Computed values

Crystal & Space group & Functional & Remark & Electron effective mass [m_0] \\
\hline
LuTiSbO6 & P312 & vdW-DF2 & - & 0.70 \\
Sn3S5Te & P31m & mTASK & - & 0.46 \\
Ag2HgGeSe4 & I-4 & DFT-r2SCAN & doubtful: the gap is so narrow that the bands may be inverted & 0.04 \\
MgCd2Zn3O6 & P3m1 & DFT-r2SCAN & - & 0.16 \\
Ga2Ge2O7 & C2/m & r2SCAN+D3(BJ) & - & 0.28 \\
MgGa4O7 & C2/c & DFT-r2SCAN & - & 0.33 \\
MgCdGe2P4 & I-4 & DFT-r2SCAN & doubtful & 0.25 \\
YSc2In3S6 & C2/m & mTASK & doubtful & 0.92 \\
SrCuAgSnSSe3 & P1 & DFT-PBEsol & - & 0.31 \\
ThOHCl & R-3m & r2SCAN+D4 & - & 3.38 \\
YSbO2F2 & P-4m2 & DFT (LDA) & - & 0.47 \\
ordered Sc0.5In0.5WN3 & Pm & MGGAC & - & 0.97 \\
CsSnH & P21/m & DFT-r2SCAN & - & 0.20 \\
CaZn7S5Se3 & P3m1 & r2SCAN+rVV10 & - & 0.21 \\
Li2AlF5 & P4/mmm & DFT-r2SCAN & - & 0.72 \\
InPO4 & F-43m & vdW-DF2 & - & 0.46 \\
ordered Ge2.5Si0.5N4 & R-3m & DFT-PBEsol & - & 0.40 \\
LaMnNbO6 & P312 & r2SCAN+rVV10 & - & 3.65 \\
Ca6HfSe2S6 & Fm-3m & DFT-PBEsol & - & 0.52 \\
KMgBiBr6 & P312 & AM05 & doubtful & 0.93 \\
Rb2PdF3I & Amm2 & MGGAC & - & 1.22 \\
Mg2BeBN3 & P63/mmc & DFT-PBEsol & - & 0.35 \\
BAl2P2As & P3m1 & DFT-PBEsol & doubtful & 0.33 \\
BiFeB2O6 & R-3 & DFT (LDA) & not the ground state & 1.58 \\
Zn6HgSe3Te4 & R3m & HISS & - & 0.13 \\
BaSrOsH6 & F-43m & DFT (LDA) & - & 0.87 \\
Li2TlI3 & P-4m2 & DFT-PBEsol & - & 0.44 \\
Ra2TlTaO6 & Fm-3m & AM05 & - & 0.34 \\
ordered Mg0.25Zn0.25Cd0.5Se & Cm & LAK & - & 0.16 \\
YLu3C2F4 & Cm & DFT-PBEsol & doubtful & 0.53 \\
Ca4PBiCl2 & P2/m & WC & - & 0.28 \\
Sr4ZnCdBi4 & Cm & HISS & - & 0.06 \\